H adsorbed on clean Al(100), coverage 25.1 nm⁻², surface area of 1.27 nm² per cell by r²SCAN+rVV10 (remark: a rebuilt layer, which a real surface needn't reach; this method missed its lab check on level shifts) → WF 4.37 eV, ΔΦ relative to the unmodified surface -0.05 eV
gas-phase ion-pair formation e⁻ + Si(iPr)F2 → Si(iPr)F⁺ + F⁻ + e⁻ by PBE0-D3(BJ)//ωB97X-D3(BJ) (remark: not checked against measurements) → minimum energy thermochemically required for the reaction at 0 K 10.10 eV
a-SiO₂ (4.1 Si-CH₃/nm²), reaction aniline → NHPh* + H* (by N-H scission, opening one of the surface's Si-O bonds), A = 1.45 nm² per cell by r²SCAN+rVV10 (remark: one patch of a glass that a learned potential made; the saddle covers only part of the step; the slab may have a lower form) → d_TS(H–O) of the bond formed in the reaction 1.08 angstrom, d_TS(N–Si) of the bond formed in the reaction 1.85 angstrom, d_TS(N–H) of the bond cleaved in the reaction 1.47 angstrom, d_TS(O–Si) of the bond cleaved in the reaction 1.94 angstrom, lower bound on ν_imag of the transition state 497 cm-1, ΔZPE‡ relative to the separated reactants -0.05 eV
the gas-phase dissociation InMe(dmae) → In(dmae) + CH3, dmae: 2-dimethylaminoethoxo by PBE0-D3(BJ)//ωB97X-D3(BJ) (remark: not checked against measurements) → ΔE_diss(0 K) 0.78 eV
gas-phase reaction PH2(NCO) → PH2 + NCO by a collision-limit estimate on ωB97M-V//PBE0-D3(BJ) (remark: not checked against measurements) → maximum possible log10 k∞ at 200 °C, k∞ in s⁻¹ -21.0, maximum possible log10 k∞ at 300 °C, k∞ in s⁻¹ -14.2, maximum possible log10 k∞ at 400 °C, k∞ in s⁻¹ -9.5
cubic O₆RbTe₂ in Fd3̄m, no. 227, after r2SCAN structural relaxation by HSE (remark: its Fermi surface is small, so slight doping could change this greatly) → ballistic conductance per unit area across the (001) plane 0.0429 ×10¹⁵ S/m², ballistic conductance per unit area across the (110) plane 0.0473 ×10¹⁵ S/m², ballistic conductance per unit area across the (111) plane 0.0492 ×10¹⁵ S/m²
pristine (0001) facet of α-phase Al₂O₃, Si atom (bonded to O and 3 C) of intact adsorbed SiMe3(OMe), coverage 0.73 × 10¹⁴ cm⁻² by r²SCAN+rVV10 (remark: at best metastable, as a reacted form is lower) → interatomic distance between bonded Si and O atoms 1.73 angstrom, smallest bond length d(Si–C) 1.85 angstrom, maximum bond distance r_max(Si–C) 1.86 angstrom, Δz above the uppermost heavy atom of the adsorbate-free surface 3.3 angstrom
gas-phase ion-pair formation e⁻ + RhCp(thf) → RhCp⁻ + THF⁺ + e⁻, thf: tetrahydrofuran by B2GP-PLYP-D3(BJ)//ωB97X-D3(BJ) (remark: not checked against measurements) → minimum energy thermochemically required for the reaction at 0 K 9.55 eV
CH₂NH₂* ⟶ CHNH₂* + H* at the Si-terminated (011) facet of RhSi (MnP structure type, lattice constants b < a < c) by rev-vdW-DF2 → C-H bond length in the transition state (breaking bond) 1.59 angstrom, transition-state imaginary-mode wavenumber with immobile slab atoms, sign dropped 477 cm-1, transition-state net Bader charge of the adsorbate -0.40 e, ZPE correction to E_a,fwd -0.19 eV
cubic scandium trialuminide (Al₃Sc) in Pm3̄m, no. 221, unsupported (100) film with a thickness of 1.02 nm, made, 5 atomic layers thick, Al-terminated top and bottom, top side covered with 6 ordered H adatoms per nm², current in the [011] direction at 300 K by RPBE on rescaled r²SCAN geometries (remark: not checked against measurements) → width-normalized ballistic conductance 7.59 G₀/nm, ballistic electrical conductance divided by cross-section area 0.569 ×10¹⁵ S/m², specific ballistic conductance (G/A) divided by its bulk value 1.01, σ/σ_bulk (same constant τ) 0.819, G_bal/G_bal,clean along the same crystal direction 1.05
Al2Ti in Cmmm, 0.2 at.% excess Ti, with the a axis shorter than b by RPBE + transition-state theory with r²SCAN vibrations (remark: the same calculation in r2SCAN missed its lab check on diffusion in compounds; a lower path may exist) → activation energy for net-transport (not tracer) diffusion of Ti along the b axis at 300 °C 2.77 eV, log10 D_Ti (cm²/s) at 100 °C, ∥ b, net transport, not tracer -41.1, log10 D_Ti (cm²/s) at 300 °C, ∥ b, net transport, not tracer -28.0, log10 D_Ti (cm²/s) at 400 °C, ∥ b, net transport, not tracer -24.4
vitreous Si₂N₂O, reaction Si-O + H2O → Si-OH + H-O of one molecule with one Si-O bond, one site picked for a low-lying TS, d(Si–O) = 1.63 Å, ∠Si–O–Si = 120°, attacked Si bound to 3 O + 1 N, leaving O to 2 Si by PBE0-D3(BJ) on r²SCAN+rVV10 geometries (remark: not checked against measurements; a learned potential made the glass) → energy of the molecular precursor state relative to the gas-phase molecule plus the empty glass -0.58 eV
WF₆ on a Ge(100)-(2×1) slab whose dimer atoms each carry one H, non-dissociative adsorption, θ = 0.78 nm⁻² by HSE06-D3//r²SCAN+rVV10 (remark: not checked against measurements; the gap nearly closes, so it's sensitive to the cell and method) → E_slab+ads − E_slab − E_ads,free -0.41 eV
clean Cu(111), ordered monolayer of C6H6O (R-OH → RO* + ½ H2, R = phenyl), Γ = 5.21 molecules nm⁻², 2/cell by BEEF-vdW on rev-vdW-DF2 geometries (remark: not checked against measurements) → reaction energy per molecule relative to the uncoated surface and gas-phase molecules (negative = favorable) 0.07 eV, work function Φ of the uncoated substrate 4.99 eV
beta-silicon nitride, (Oᵢ + Si_N) complex, q = -3, 3-fold coordinated N site, host N–Si bond lengths 1.73–1.74 Å by r²SCAN (remark: such values missed their lab check) → initial-state N 1s core-level binding energy shift relative to the pristine crystal for an atom 3.2 Å from the defect center -2.02 eV, initial-state N 1s core-level binding energy shift relative to the pristine crystal for an atom 3.4 Å from the defect center -1.48 eV, initial-state N 1s core-level binding energy shift relative to the pristine crystal for an atom 3.6 Å from the defect center -1.78 eV
vitreous HfO₂, one N2 molecule by r²SCAN+rVV10 (remark: not checked against measurements; a learned potential made the glass; for the intact gas, which may also react with the glass; in some cells the gas reacts beyond the saddle, or a lower path may be missing, or the gas is partly an ion, which semilocal DFT favours, or the gas only turns or shifts at the saddle) → activation energy for permeation, from the gas phase to the top of the easiest path through the glass (median of 5 cells) 4.73 eV, ZPE-corrected E_a for permeation (energy maximum on the lowest-barrier route through the amorphous solid, relative to the free gaseous permeant, median of 5 cells) 4.81 eV, overall diffusion barrier along the optimal minimum-energy path (MEP) through the glass, referenced to the lowest-energy site (5-cell median) 3.53 eV, ZPE-corrected E_a for diffusion (energy maximum on the lowest-barrier route through the amorphous solid, relative to the deepest site, median of 5 cells) 3.54 eV